First-principles data

Q: What does DFT (r2SCAN) give for Ho5 O12 Re2 in #12?
A: The electrons per atom (filled shells, Ho 5d) is 1.2, the band centre from the valence band top (filled shells, Ho 5d) is -4.60 eV, the electrons per atom (filled shells, Re 5d) is 4.5, the band centre from the valence band top (filled shells, Re 5d) is -5.15 eV, the electrons per atom (filled shells, O 2p) is 4.9 and the band centre from the valence band top (filled shells, O 2p) is -4.44 eV.